Calculated properties

Compound & Symmetry & observed & Method & Remark & Result \\
\hline
BaC$_2$O$_4$ & I4/mcm, #140 & - & PBE0 & - & calculated electronic band gap 5.92 eV \\
Ni$_4$MgSi & Cmmm, #65 & - & r2SCAN meta-GGA & - & enthalpy of formation -0.32 eV/atom \\
Na₂CoCl₄ (sodium tetrachlorocobaltate(II)) & Pnma & - & r2SCAN+U & the magnetic order is undecided & net spin moment 0.00 μB per atom \\
AlSi$_2$P$_5$ & Cm, #8 & - & r2SCAN meta-GGA & - & enthalpy of formation -0.26 eV/atom \\
LuF$_3$ & P6$_3$/m, #176 & LuF3 (Pnma): formation enthalpy = -4.353 eV/atom & r2SCAN+rVV10 & - & enthalpy of formation -4.43 eV/atom \\
MgH5AsO6 & P1 & - & r2SCAN+rVV10 & - & net spin moment 0.00 μB per atom \\
Fe$_4$TaLu & F$\bar{4}$3m, #216 & - & r2SCAN meta-GGA & - & atomic volume 14.5 Å³/atom \\
AlPt$_4$Sc$_3$ & P6$_3$/mmc, #194 & - & DFT (PBE) & - & atomic volume 19.4 Å³/atom \\
RbBr7 & R-3m & - & r2SCAN+rVV10 & - & atomic volume 35.5 Å³/atom \\
CuHgPS4 & Pc & - & r2SCAN meta-GGA & - & clamped-ion permittivity ε$_∞$ computed with the r2SCAN functional 7.65 \\
BiNa$_3$S$_3$ & R3c, #161 & - & DFT (PBE) & - & shear modulus G 10.9 GPa; Young's modulus (Y) 28 GPa \\
Sc$_2$MgSiO$_6$ & P2$_1$/c, #14 & - & HSE06 hybrid DFT & - & calculated E$_g$ (direct) 6.63 eV \\